B2 LaMg (Pm3̄m) | AM05 | ΔEf -0.10 eV atom⁻¹ [experiment: formation enthalpy -24.3 kJ/mol (β-brass type, 292 K)]
triclinic TlCoW₂O₈ (P1) | PBE+U | V/N 18.3 Å^3/atom